DFT results

PBEsol run on monoclinic GaAlO3 (space group C2/m) finished: cell parameter a = 12.11 Å, b-axis lattice constant = 2.997 Å, c = 5.714 Å
MS2 run on Cu2SnBi (space group #187) finished: N(E) within ~0.2 eV of EF = 0.403 states/eV per atom
PBEsol run on Mg2CdO3 (space group #11) finished: K0 = 150 GPa
PBEsol+D3 run on BiSbI6 (space group #146) finished: computed energy gap = 2.10 eV
r2SCAN run on PtTe2, phosphorus-on-tellurium substitution (PTe) in a sheet, 4.17% P finished: total spin magnetic moment of the cell = 1 μ_B, maximum atom-resolved spin moment = 0.198 μ_B
LDA run on AlBNAs (space group #8), (010) facet, 3.9 Å film (remark: doubtful: it includes the strain energy of another functional's geometry) finished: surface energy per unit area = 1.76 J/m2
PBEsol run on Na2Sr2CS (space group P-6), Cl substituting for S (site 2 of 3), 1 in 6 (remark: doubtful: the moment doesn't fit the electron count, so bands are partly filled on this k-mesh) finished: total spin magnetic moment of the cell = 0.558 μ_B, maximum atom-resolved spin moment = 0.016 μ_B
PET-MAD-S 1.6 (machine-learned potential) run on K4AgAuSb2 (space group C2/m) finished: mean atomic volume = 34.0 Å3/atom
BLYP run on CoPd (space group #12), (001) facet, 4.4 Å film finished: vacuum work function = 4.58 eV
HSE06@PBE run on Sr2Cl2BrI (space group R3m), (11-20) surface, 4.8 Å film finished: computed smallest direct gap = 5.067 eV
r2SCAN run on MgGeP2 (space group #33), silicon-on-germanium substitution (SiGe), 1 in 8 finished: cell parameter a = 6.723 Å, b-axis lattice constant = 8.098 Å, c = 6.462 Å, mean dopant-site bond length (CN = 4) = 2.259 Å, per-atom volume change ΔV/V0 = -0.680 %
r2SCAN run on IrPtSi2 (space group #31) finished: mean atomic volume = 14.6 Å3/atom